Calculated properties

Crystal, System, Theory, Remark, "Integral reaction energy at this coverage, averaged from zero coverage [eV]"
α-Al2O3(1-102) (initially bare) after replacement of 4.1 O/nm² with 2 F per O, "reaction O(surface) + F2(g) → 2 F(surface) + 1/2 O2(g), 1.22 nm² cell", RPBE//r2SCAN+rVV10, "not checked against measurements; a rebuilt layer, which a real surface needn't reach", -4.94
"Ge(111), with one Cl on each top Ge atom, after adsorbing 0.8 O per nm²", "reaction 1/2 O2(g) → O(surface), 1.25 nm² cell", HSE06//r2SCAN+rVV10, "r2SCAN+rVV10 missed its lab check on metals; a rebuilt layer, which a real surface needn't reach", -1.31